Simulation summary

Compound & Symmetry & Functional & Remark & Formation energy [eV/atom] & experiment \\
\hline
Nb5C2N3 & Immm & PBE & - & -0.87 & - \\
NdCuMnSn$_{2}$ & P4/nmm & PBE & - & -0.33 & - \\
SrCd$_{2}$CO & P3m1 & PBE & doubtful: it includes the strain energy of another functional's geometry & -0.24 & - \\
ScAl3O6 & R3 & MACE-MPA-0 (machine-learned potential) & - & -3.25 & - \\
K2VSi2O7 & C2/c & PBE+U & - & -2.80 & - \\
PbSn4S5 & I4/mmm & r2SCAN & - & -0.45 & - \\
Ti$_{3}$Nb$_{3}$Al$_{2}$C$_{4}$ & P3m1 & PBE & - & -0.75 & - \\
Fe$_{2}$PtCo$_{9}$ & P4/mmm & LDA & - & 0.02 & - \\
BiVO$_{3}$ & R3m & PBEsol & doubtful: it includes the strain energy of another functional's geometry & -1.76 & - \\
HfZrNb$_{2}$N$_{4}$ & Pmm2 & PET-MAD-S 1.6 (machine-learned potential) & - & -1.66 & - \\
ordered ZnS$_{0.5}$Te$_{0.5}$ & Cm & MS2 & doubtful: it includes the strain energy of another functional's geometry & -0.55 & - \\
InGa$_{2}$SbAs$_{2}$ & P3m1 & PBE & - & -0.22 & - \\
HfZrSi2O8 & I-4m2 & PBE & - & -3.12 & - \\
PbHgSe$_{2}$ & P-6m2 & PBE & doubtful: it includes the strain energy of another functional's geometry & -0.19 & - \\
BiRuFe$_{2}$O$_{6}$ & R3 & PBE & - & -1.06 & - \\
PbNiCo$_{2}$O$_{4}$ & P2/m & PBEsol & - & -0.90 & - \\
Ag$_{3}$AuCu$_{2}$Sn$_{2}$ & Pm & PBE+D3 & doubtful: it includes the strain energy of another functional's geometry & -0.05 & - \\
RbBiTe$_{2}$ & P6$_{3}$/mmc & MACE-MPA-0 (machine-learned potential) & - & -0.65 & - \\
CoCu & Pm-3m & SevenNet-l3i5 (machine-learned potential) & - & 0.24 & - \\
ScAlO$_{3}$ & Cm & PBE & - & -3.15 & - \\
β-quartz SiO$_{2}$ & - & PBE & doubtful: it includes the strain energy of another functional's geometry & -2.76 & SiO2 (alpha quartz, P3121): formation enthalpy -910.7 kJ/mol (single crystal, 298.15 K) \\
HfGeO$_{4}$ & R-3m & WC & doubtful: it includes the strain energy of another functional's geometry & -2.26 & - \\
Ru$_{2}$Ni$_{2}$CuAl$_{5}$ & P2/m & revTPSS & doubtful: it includes the strain energy of another functional's geometry & -0.61 & - \\
VSiCSn & Pmm2 & PBE & not the ground state & 0.62 & - \\
AlZrTaC3 & C2/m & PW91 & - & -0.41 & - \\
Li$_{4}$CaCdSn$_{2}$ & R-3m & PBE & - & -0.40 & - \\
RbSn2AsBr2 & P-6m2 & r2SCAN & - & -0.82 & - \\
ordered HfSe$_{1.5}$Te$_{0.5}$ & P2$_{1}$/m & MACE-MPA-0+D3(BJ) (machine-learned potential) & - & -1.23 & - \\
Pb$_{3}$Ge$_{2}$Sn & P3m1 & PW91 & doubtful: it includes the strain energy of another functional's geometry & 0.20 & - \\
ScGaP & P-62m & PET-OMat-S (machine-learned potential) & - & -0.62 & - \\
ordered AgCl$_{0.5}$Br$_{0.5}$ & P3m1 & PBE & - & -0.45 & - \\
WAl$_{3}$N$_{4}$ & P2/m & PET-OMat-S (machine-learned potential) & - & -0.71 & - \\